With DFT-r2SCAN, we obtain for Gd(SeO3)F [P-1] a hole mass (at 10° from the normal to the bc plane) of 1.2 m_e, a hole mass (at 24° from b) of 2.7 m_e and a hole mass (at 20° from c) of 12 m_e.

With DFT-r2SCAN, we obtain for LaMgPd2Si2 [P-3m1] an energy of formation of -0.82 eV per atom.

With DFT-r2SCAN, we obtain for Li<sub>6</sub>B<sub>4</sub>O<sub>9</sub> [P2<sub>1</sub>/c] a mean electron mass of 0.66 electron masses.

With DFT-r2SCAN, we obtain for intermetallic Mg<sub>3</sub>Au<sub>4</sub>Zn [P4/mmm] an absorption of a small sphere in water (400 to 700 nm) of 8.0 μm²/μm³ and an absorption of a small sphere in water (700 to 1350 nm) of 2.3 μm²/μm³.

Calculations on Cs2RbIrBr6 [Fm-3m] with r2SCAN+rVV10 yield an energy of formation of -1.37 eV per atom.

Calculations on the cesium rubidium ruthenium oxide CsRbRuO<sub>4</sub> [P2<sub>1</sub>/m] with DFT-r2SCAN yield an energy of formation of -1.47 eV per atom.

With r2SCAN shifted to the HSE06 gap, we obtain for the yttrium titanium oxide Y<sub>4</sub>Ti<sub>3</sub>O<sub>12</sub> [P-1] an onset of direct absorption at 1 per μm of 4.71 eV, a calculated onset above band gap of 0.24 eV, an onset of direct absorption at 10 per μm of 5.29 eV, a direct absorption at 589 nm of 0.00 per μm and an efficiency of an ideal solar cell 0.5 μm thick by direct absorption of 0.0 %.

With DFT-r2SCAN, we obtain for the lanthanum palladium gallium silicide La<sub>2</sub>Pd<sub>6</sub>GaSi [Pmmn] a states at the Fermi level per eV per atom of its element (La 5d) of 0.54, a states at the Fermi level per eV per atom of its element (La 4f) of 0.061, a states at the Fermi level per eV per atom of its element (Pd 4d) of 0.24, a states at the Fermi level per eV per atom of its element (Ga 4s) of 0.034, a states at the Fermi level per eV per atom of its element (Ga 4p) of 0.71 and a states at the Fermi level per eV per atom of its element (Si 3p) of 0.72.